Compound; Case; Method; Remark; Zero-point correction to ΔEr, infinitely separated reactants to product [eV]
2×1-reconstructed Si0.5Ge0.5(100) surface, one F per dimer atom; etch step (*Ge)2(*GeF)SiF + H(g) → (*Ge)2SiHF + *GeF• (H• breaking the Si-Ge dimer bond, from the Si side), four-coordinate silicon site, initial bond distances 1.59 Å to fluorine and 2.38, 2.39 and 2.46 Å to germanium, 1.22 nm² cell; r2SCAN+rVV10; one random arrangement of the alloy; 0.20